formula & system & functional & remark & mean phonon-defect scattering rate (1.5 THz) [ns⁻¹] & mean phonon-defect scattering rate (2 THz) [ns⁻¹] & mean phonon-defect scattering rate (3 THz) [ns⁻¹] & mean phonon-defect scattering rate (4 THz) [ns⁻¹] & mean phonon-defect scattering rate (6 THz) [ns⁻¹] & mean phonon-defect scattering rate (8 THz) [ns⁻¹] \\
\hline
c-BP & indium substituting for boron, charge state 0, 1×10²⁰ defects per cm³ & HSE06 (partly with r2SCAN force constants) + T-matrix and Boltzmann transport & the same calculation in r2SCAN missed its lab check; from a small supercell, whose images affect the defect strongly & 0.62 & 2.9 & 140 & 200 & 60 & 120 \\